Crystal, System, Functional, Remark, Total electron ionization cross section at 12 eV [Å²], Total electron ionization cross section at 15 eV [Å²], Total electron ionization cross section at 20 eV [Å²], Total electron ionization cross section at 30 eV [Å²], Total electron ionization cross section at 50 eV [Å²], Total electron ionization cross section at 70 eV [Å²]
gaseous ScCl2(OSiMe3), name: dichloro(trimethylsiloxo)scandium, binary-encounter-Bethe (BEB) theory on G0W0 levels//ωB97X-D3(BJ), not checked against measurements, 0.366, 3.28, 9.29, 17.2, 23.4, 24.6